First-principles data

CdMn2O4 (I41/amd)
functional: r²SCAN
calculated E_g: 1.24 eV

K₃Ir₂H₉ (P6₃/mmc, #194)
functional: HSE
calculated E_g: 3.51 eV

Cs₂PdBi₂ (Cmcm, #63)
functional: HSE
calculated E_g: 0.99 eV

TiFeGe (P-62m)
functional: r²SCAN
calculated E_g: 0.00 eV